DFT results

The reaction NiCp2 → C10H9Ni* + H* (by C-H scission; NiCp2 = bis(cyclopentadienyl)nickel) at a full inhibitor layer of (dimethylamino)trimethylsilane (bound by SiMe3(NMe2) → SiC5H14N* + ½ H2; 1.9 per nm²), less one molecule per cell, on Ru(0001) (clean surface) (lateral cell area: 1.57 nm²) was studied in rev-vdW-DF2//r2SCAN+rVV10 (remark: not checked against measurements), where its reaction energy from the separated reactants to the adsorbed products equals -3.85 eV. The reaction [C4H10O3Si]H* + HfCl4 → [C4H10O3Si]HfCl3* + HCl at a full inhibitor layer of butyltrihydroxysilane (bound by Si(nBu)(OH)3 + OH* → SiC4H11O3* + H2O; 4.2 per nm²) on amorphous HfO2 with 6.7 OH per nm² (1.19 nm² cell, gas at 10 Pa) was studied in transition-state theory on rev-vdW-DF2//r2SCAN+rVV10 (remark: not checked against measurements; from a constrained structure, not a true saddle; one patch of a glass that a learned potential made; the products lie above the transition state; the reference layer relaxed to a lower form; with estimated vibrations), where its log10 of the forward rate constant from the adsorbed state (s⁻¹) at 250 °C equals 6.0 and its base-10 logarithm of the reactive sticking coefficient, 250 °C equals -7.2. The reaction RuEt(CO)2* + H2 → RuH(CO)2* + C2H6 on TiN(111), with a full layer of O in the places of the next N, and H on one O in three, carrying the product of O-H* + RuCpEt(CO)2 → O-RuEt(CO)2* + CpH (0.93 nm² cell) was studied in r2SCAN+rVV10 (remark: not checked against measurements; the precursor's own reaction is doubtful), where its reaction energy from the separated reactants to the adsorbed products equals 0.84 eV, its overall reaction energy, separated reactants to separated products equals 1.02 eV and its byproduct desorption energy, E_des equals 0.18 eV. Si2Cl6 adsorbed on a full inhibitor layer of aniline (bound by aniline → C6H6N* + ½ H2; 2.7 per nm²), less one molecule per cell, on W(110) (clean surface) (lateral cell area: 1.48 nm²) was studied in transition-state theory on r2SCAN+rVV10 (remark: not checked against measurements; with estimated vibrations), where its Ea(molecular desorption, 400 °C) in the Arrhenius rate law equals 0.66 eV, its log10 of the prefactor of molecular desorption in s⁻¹ at 400 °C equals 16.9, its log10 of the first-order rate constant for molecular desorption in s⁻¹ at 250 °C equals 10.5, its log10 of the first-order rate constant for molecular desorption in s⁻¹ at 400 °C equals 11.9 and its log10 of the first-order rate constant for molecular desorption in s⁻¹ at 550 °C equals 12.8. Within transition-state theory on ωB97M-V//r2SCAN+rVV10, the reaction RuCp2 → Ru(C5H5)* + C5H5* (opening one of the surface's Si-O bonds; RuCp2 = bis(cyclopentadienyl)ruthenium) on a-SiO2 in the dried state (surface concentration of free OH: 1.4/nm²) with Si sites that are strained and exposed (in-plane cell area 1.45 nm², pressure of the gas 10 Pa) (remark: r2SCAN+rVV10 missed its lab check on sticking probabilities; an unconfirmed saddle; one patch of a glass that a learned potential made; the product can fall back, so it assumes a further step that takes 1 s; the slab has a lower form; with estimated vibrations) is found to have a log₁₀ of the net reaction rate per surface site (s⁻¹) at 150 °C, side reactions ignored of -14.1, a log₁₀ of the net reaction rate per surface site (s⁻¹) at 250 °C, side reactions ignored of -13.7, a log₁₀ of the net reaction rate per surface site (s⁻¹) at 350 °C, side reactions ignored of -13.4 and a log₁₀ of the net reaction rate per surface site (s⁻¹) at 450 °C, side reactions ignored of -13.1. The reaction [C4H9S]* + MoO2Cl2 → Cl* + [C4H9S]MoO2Cl at a full inhibitor layer of butanethiol (bound by BuSH → C4H9S* + ½ H2; 5.6 per nm²) on Cu(110) (clean surface) (in-plane cell area 1.08 nm², pressure of the gas 10 Pa) was studied in transition-state theory on optB88-vdW//r2SCAN+rVV10 (remark: not checked against measurements; a lower path may exist; from a constrained structure, not a true saddle; the top may be a constrained point on the way into the layer; with estimated vibrations), where its log10 of the forward rate constant from the adsorbed state (s⁻¹) at 400 °C equals -7.5. Within r2SCAN+rVV10, the reaction Ru(EtCp)2 → C14H17Ru* + H* (by C-H scission, on the surface's metal atoms; Ru(EtCp)2 = bis(ethylcyclopentadienyl)ruthenium) at a full inhibitor layer of butanethiol (bound by BuSH → C4H9S* + ½ H2; 5.0 per nm²) on Mo(110), with half a layer of O in threefold hollows (2×1) (1.82 nm² cell) (remark: not checked against measurements; a structure isn't fully relaxed; from a constrained structure, not a true saddle) is found to have a transition-state energy relative to the separated reactants of 3.26 eV, an activation energy from the adsorbed state of 4.09 eV and a shift of the transition-state energy by the inhibitor, inhibited less uninhibited surface, each at its best site of 3.69 eV.